Q: What does r2SCAN give for an O atom (bonded to 4 In; 3.23 Å from the defect) at an O vacancy (charge +2; the missing O was bonded to 2 In and 1 Zn; nearest metals Zn at 2.3 Å, In at 2.3 Å, In at 2.5 Å, Zn at 3.0 Å and Zn at 3.1 Å) in In-Zn-O in the amorphous phase (In:Zn at. ratio 5:1) (remark: not checked against measurements; a learned potential made the glass; without the cell's charged background, about 0.2 eV higher per unit of positive charge; with the core hole its sign may differ)?
A: The initial-state oxygen 1s core-electron binding energy minus its mean value in the film without defects is 0.21 eV and the initial-state O 1s core-level binding energy shift relative to the same atom in the defect-free structure is 0.33 eV.

Q: What does rev-vdW-DF2//r2SCAN+rVV10 give for AlEt3 adsorbed on hydroxylated bixbyite In2O3(111), with 3.4 bridging OH per nm² (coverage 0.56 per nm², reacted: split into AlC4H10 (on O) and C2H5 (on O), 1 Al-C bond opened) (remark: not checked against measurements; electrons probably enter the slab's conduction band, so it's sensitive to the cell and method; counts from the monomer, though the vapour can be largely dimers; other products may be lower)?
A: The reactive adsorption energy E_ads vs. gas-phase adsorbate (more negative = stronger binding) is -3.23 eV.